Computed values

1. ScGe(010) on a KGa3(112) substrate: r2SCAN+rVV10 (remark: this method failed a lab check: work of separation) work of separation W_sep 1.23 J m⁻²